According to HSE06-D3(BJ)//r2SCAN+rVV10, the reaction B-O-H* + SiH3(NiPr2) → B-O-SiH3* + HNiPr2 (next cycle's ligand exchange; following O-H* + BCl3 → O-BCl2* + HCl and then O-BCl2* + H2O → O-BCl(OH)* + HCl and then O-BCl(OH)* + H2O → O-B(OH)2* + HCl; the grafted B is bonded to one O of the surface) on (101) face of α-cristobalite (SiO₂) bearing 4.9 single silanols (≡Si–OH) per square nanometre (A_cell = 1.63 nm²) has a computed thin-slab Eg including surface states prior to reaction of 7.70 eV, a highest occupied level of the slab relative to the vacuum level before the reaction of -8.98 eV, an E_LUMO − E_vac of the slab before reaction of -1.28 eV, a computed post-reaction bandgap of the thin slab with surface states included and any volatile product desorbed of 7.66 eV, a position of the slab's highest filled level on the vacuum scale following the reaction and release of any volatile product of -8.94 eV and a vacuum-aligned lowest empty level of the slab after reaction and purge of any gaseous product of -1.28 eV.
At the HSE06-D3(BJ)//r2SCAN+rVV10 level, the etch step (*N)Si(OH)3 + H2O(g) → *NH + Si(OH)4(g) (H2O breaking the last Si-N back bond; once the site has reacted with 2 H2O) on β-Si₃N₄(0001) with 6.0 × 10¹⁴ OH/cm² and 6.0 × 10¹⁴ NH/cm² (A_cell = 1.50 nm²) (remark: one edge is a state of the slab's back; the reference surface relaxed to a lower form; the surface is metastable, as it has a lower form) shows a computed Eg of the thin slab before reaction, surface states included of 5.03 eV, a highest occupied level of the slab relative to the vacuum level before reaction of -7.11 eV, a vacuum-aligned LUMO level of the starting slab of -2.09 eV, a computed electronic gap of the thin slab model at the TS geometry, counting surface states of 5.03 eV, a computed Eg (thin slab with surface states, after the step, any gaseous product desorbed) of 5.02 eV and a highest occupied orbital energy ε_HOMO of the slab relative to E_vac (post-step, any volatile product removed) of -7.07 eV.